Calculated properties

## cleavage of iodine from surface-bound SiHI<sub>2</sub>, with SiHI and I both staying adsorbed, on NiSi<sub>2</sub>(111) terminated by silicon
optB88-vdW//rev-vdW-DF2 results
remark: not checked against measurements
reaction energy (each species adsorbed separately): -0.03 eV

## SiO<sub>2</sub>/Si(111), O atom (bonded to 2 Si at 1.60 to 1.72 Å with an angle of 129°; 2.3 Å from the defect's centre; 1.0 Å into the amorphous SiO2 from the interface) at interstitial H (charge -1; 0.5 Å into the amorphous SiO2 from the interface) in a stack
HSE06 ΔSCF results
remark: atoms' shifts narrowly missed their lab check; one small model of the interface
core-level O 1s binding-energy shift (relative to the mean line inside the amorphous SiO2 without the defect): -2.12 eV

## the reaction CH2CHCHCH* → CH2CHCHC* + H* on Ru(10-11)
harmonic transition-state theory on RPBE//rev-vdW-DF2 results
log10 of the forward rate constant in s⁻¹ (200 °C): 11.4
log10 of the forward rate constant in s⁻¹ (300 °C): 11.7
log10 of the forward rate constant in s⁻¹ (400 °C): 11.9
log10 of the backward rate constant in s⁻¹ (300 °C, per site at unit coverages): 5.6

## a 4-atom Au cluster on bare MgO(100), unreacted with the surface
GGA-PBEsol results
remark: the same calculation in r2SCAN+rVV10 missed its lab check; the flat form isn't level
energy of the heaped or upright form less the flat-lying form: -0.62 eV

## OH-terminated amorphous Al<sub>2</sub>O<sub>3</sub> (7.2 OH nm⁻²), reaction O-H* + RuO4 → O-RuO3(OH)*, in-plane cell area 1.11 nm²
optB88-vdW//r2SCAN+rVV10 results
remark: not checked against measurements; one patch of a glass that a learned potential made; other bonds change too; the slab has a lower form
reaction energy (from the separated reactants to the adsorbed products): -0.03 eV

## In-Zn-O in the amorphous phase (In:Zn at. ratio 1:1), Zn atom (bonded to 4 O; 3.43 Å from the defect) at an O vacancy holding one H (charge +1; as H on metal; the missing O was bonded to 4 In; nearest metals In at 2.1 Å, In at 2.1 Å, In at 2.4 Å, In at 2.5 Å and In at 3.6 Å)
LAK on r2SCAN geometries results
remark: such values missed their lab check; a learned potential made the glass
quadrupole coupling C_Q of ⁶⁷Zn: 14.1 MHz

## amorphous In-Ga-Zn oxide (In:Ga:Zn = 1:3:2), Zn atom (neighbours O at 1.89, 1.89 and 1.93 Å; H at 1.86 Å; nearest metal Zn at 2.86 Å; 1.86 Å from the defect) at interstitial H (charge 0; as H on metal; nearest metals Zn at 1.7 Å, Zn at 1.9 Å, Zn at 2.7 Å, In at 2.8 Å and Zn at 2.8 Å)
r²SCAN results
remark: a learned potential made the glass; this form is never the stable one in HSE06
net s spin on the atom (in its PAW sphere): -0.008 electrons
net p spin on the atom (in its PAW sphere): 0.006 electrons
net d spin on the atom (in its PAW sphere): 0.042 electrons

## InCu<sub>4</sub>Mg (F-43m)
r²SCAN results
remark: not checked against measurements
ballistic conductance per area (across the (001) plane): 0.846 ×10¹⁵ S/m²
ballistic conductance per area (across the (110) plane): 0.890 ×10¹⁵ S/m²
ballistic conductance per area (across the (111) plane): 0.852 ×10¹⁵ S/m²
ballistic conductance per area (mean over all planes): 0.872 ×10¹⁵ S/m²

## reaction SiCH3* → CH3* + Si* on Si-terminated tetragonal WSi2(112)
RPBE//rev-vdW-DF2 results
activation barrier from the adsorbed reactant: 1.13 eV

## amorphous InGaZnO<sub>4</sub> generated with a cooling rate of 270 K/ps, 96 O atoms, pristine, quenched model 1
r²SCAN results
remark: not checked against measurements; a learned potential made the glass
mean initial-state O 1s binding-energy shift (of the 9 bonded to 1 In, 1 Ga and 2 Zn, relative to the mean of all): 0.17 eV
mean initial-state O 1s binding-energy shift (of the 5 bonded to 1 In and 3 Zn, relative to the mean of all): 0.15 eV

## clean (100)-oriented TiN surface, reaction Mo(NMe2)4 → Mo(NMe2)3* + NMe2* (Mo(NMe2)4 = tetrakis(dimethylamido)molybdenum), 1.16 nm² supercell, gas pressure 10 Pa
transition-state theory on optB88-vdW//r2SCAN+rVV10 results
remark: r2SCAN+rVV10 missed its lab check on sticking probabilities; a higher saddle may lie on the way; a structure isn't fully relaxed; crowded by its periodic images; the path was followed in a higher electronic state; the product can fall back, so it assumes a further step that takes 1 s; with estimated vibrations
log10 of the net rate per site in s⁻¹, ignoring competing reactions (150 °C): 0.6
log10 of the net rate per site in s⁻¹, ignoring competing reactions (250 °C): 0.2
log10 of the net rate per site in s⁻¹, ignoring competing reactions (350 °C): 0.0
log10 of the net rate per site in s⁻¹, ignoring competing reactions (450 °C): -0.3

## gas-phase reaction Ge(nBu)Cl3 → GeCl3 + nBu
ωB97M(2)//PBE0-D3(BJ) results
bond dissociation enthalpy at 298 K: 332.9 kJ/mol